{"formula": "benitoite (BaO9Si3Ti)", "xc": "rev-vdW-DF2", "second-order elastic constant C33 [GPa]": 210, "second-order elastic constant C44 [GPa]": 54.7, "second-order elastic constant C66 [GPa]": 59.3}
{"formula": "potassium tungsten oxide (K2WO4)", "sg": "C2/m, no. 12", "experiment": "formation enthalpy -1510.3 kJ/mol, or -2.2362 eV/atom", "xc": "r2SCAN+D4", "formation energy from the elements [eV per atom]": -2.4}